reduced-density amorphous InGaZnO4 (ρ = 5.53 g cm⁻³), O atom (bonded to 1 In and 2 Ga; 3.06 Å from the defect) at an O vacancy holding one H (charge +1; as H on metal; the missing O was bonded to 2 In and 1 Zn; nearest metals In at 1.9 Å, In at 2.0 Å, In at 3.2 Å, Zn at 3.4 Å and In at 3.4 Å); r2SCAN meta-GGA (remark: not checked against measurements; a learned potential made the glass; includes a lasting rearrangement of the glass; without the cell's charged background, about 0.2 eV higher per unit of positive charge; with the core hole its sign may differ); initial-state ΔBE(O 1s) vs. the O mean in the defect-free film 0.32 eV; initial-state O 1s core-level binding energy shift relative to the same atom in the defect-free structure -0.18 eV